Mg2SiSe6S, 2D sheet by vdW-DF -> ionisation energy 6.09 eV
ZnSnTe2, 2D sheet by GGA-PBE (remark: doubtful) -> ionisation energy 5.70 eV
GeBiSbS4, sheet by GGA-PBEsol (remark: doubtful) -> ionisation energy 5.76 eV
ScAsSe2Te, 2D sheet by GGA-PBEsol (remark: doubtful) -> ionisation energy 6.26 eV
In4Ga2Se5S, sheet, +1.5% biaxial strain in its plane by PBE+D3 (remark: doubtful) -> ionisation energy 5.71 eV
GeS (germanium(II) sulfide), 2D sheet, constrained to the GeSe lattice by PBE0@PBE -> ionisation energy 6.03 eV
Pt2TiS2Se4, 2D sheet, +2% uniaxial strain along the shortest lattice vector by LDA (remark: doubtful) -> ionisation energy 5.92 eV
MoW2Ti2S10, 2D sheet by optB88-vdW -> ionisation energy 6.30 eV
CoCl2 (cobaltous chloride), 2D sheet by GGA-PBE -> ionisation energy 6.07 eV
Hf2S3Se, sheet by HSE -> ionisation energy 6.67 eV
SnTe2 (tin ditelluride), 2D sheet by r²SCAN -> ionisation energy 5.40 eV
InSbSTe2, 2D sheet by revPBE+D3(BJ) (remark: doubtful) -> ionisation energy 4.38 eV
GaSe (gallium monoselenide), 2D sheet by GGA-PBEsol -> ionisation energy 5.60 eV
GeP, sheet by LDA -> ionisation energy 5.80 eV
O3I, 2D sheet by GGA-PBE -> ionisation energy 8.09 eV
SnTiF8, 2D sheet by HSEsol -> ionisation energy 12.49 eV
NbSeI2, sheet by r²SCAN -> ionisation energy 5.45 eV
InBr (indium monobromide), 2D sheet by revPBE -> ionisation energy 5.11 eV
GeS2, sheet, -1.5% uniaxial strain in its plane, at right angles to a shortest lattice vector by WC -> ionisation energy 5.41 eV
Hf2ZrS3Se3, sheet, +2% uniaxial strain along a shortest lattice vector, other dimensions held by GGA-PBE -> ionisation energy 5.84 eV
ScSbSe2Te, 2D sheet by GGA-PBEsol (remark: doubtful) -> ionisation energy 4.65 eV
Sb6STe8, 2D sheet, +1.6% equibiaxial in-plane strain by HSE03 -> ionisation energy 5.20 eV
SnSSe, 2D sheet by GGA-PBEsol (remark: doubtful) -> ionisation energy 5.88 eV
SnPtSe4, sheet, +2.4% uniaxial strain in its plane, at right angles to a shortest lattice vector by r²SCAN -> ionisation energy 5.81 eV
VReTe4, sheet by r²SCAN -> ionisation energy 4.90 eV
WTeSe, sheet by SCAN (remark: doubtful) -> ionisation energy 4.75 eV
GaBiSe2Te, 2D sheet by GGA-PBE (remark: doubtful) -> ionisation energy 5.58 eV
SnS2, sheet by HSE06@PBE -> ionisation energy 7.31 eV
Hg3Pb2SiCl18, sheet by r²SCAN -> ionisation energy 7.85 eV
Sb2Se3 (diantimony triselenide), 2D sheet, +1% equibiaxial in-plane strain by MS2 -> ionisation energy 5.36 eV
PtSnS4, 2D sheet, constrained to the SnPtSe4 lattice by HSE -> ionisation energy 7.01 eV
In6TeSSe4, 2D sheet, in-plane uniaxial ε = +1.6%, ⊥ shortest lattice translation by PBE+rVV10L (remark: doubtful) -> ionisation energy 5.80 eV